DFT results

compound; space group; case; theory; DOS within ~0.4 eV of E_F [states/eV per atom]
Zr8Al4CN3; P-3m1; Pb substituting for Al (site 2 of 2), 1 in 12; DFT (PBEsol); 0.383
AgCuGa4; P4/mmm; Ag-site Zn (ZnAg), substituted fraction x = 1/4; TM; 0.301